Computed values

formula, space group, system, theory, density of states within about 0.2 eV of the Fermi level [states/eV per atom]
Sr2CuGa, R3m, -, HISS, 0.650
Zr3S2Se4, P-3m1, constrained to the Pt3S2Se4 lattice, r2SCAN meta-GGA, 0.143
Pd3Sn, Pmmn, -, DFT-LDA, 0.380
Ta3W2V, P4/mmm, -, HSE06 hybrid DFT, 0.861